Simulation summary

1. CuAu-I GaAlAs₂, Li_Al defect, chemically ordered alloy: r²SCAN Bader charge of the Li atom in charge state 0 0.85 e, Bader charge of the Li atom in charge state -1 0.85 e, Bader charge of the Li atom in charge state -2 0.85 e
2. rutile MgF₂ (space group No. 136), Li_Mg defect: r²SCAN Bader charge of the Li atom in charge state -1 0.92 e
3. B-Ta₂O₅ (space group No. 15), Liᵢ defect: r²SCAN Bader charge of the Li atom in charge state +1 0.89 e
4. LiF(100) slab, top Li atom (originally bonded to 5 F), lateral cell area of 1.18 nm²: r2SCAN+rVV10 Bader charge q of the lithium atom 0.92 e, minimum Li-surface bond length 1.95 Å
5. ZnInGaO₄ (space group No. 160), Li_Zn defect: r²SCAN (remark: this charge state isn't settled) Bader charge of the Li atom in charge state +2 0.89 e, Bader charge of the Li atom in charge state -1 0.90 e
6. cubic AlAs, Li_Al defect: r²SCAN Bader charge of the Li atom in charge state -2 0.85 e
7. h-BN (space group No. 194), Li_B defect: r2SCAN+rVV10 Bader charge of the Li atom in charge state 0 0.88 e, Bader charge of the Li atom in charge state -1 0.86 e, Bader charge of the Li atom in charge state -2 0.85 e
8. WO₃ (space group No. 14), Liᵢ defect: r²SCAN Bader charge of the Li atom in charge state +1 0.93 e